Simulation summary

| compound | space group | method | density of states within about 0.4 eV of the Fermi level [states/eV per atom] |
|---|---|---|---|
| hexagonal Zr<sub>5</sub>AlSb<sub>3</sub> | P6<sub>3</sub>/mcm, hexagonal | hybrid DFT (HSE06) | 0.366 |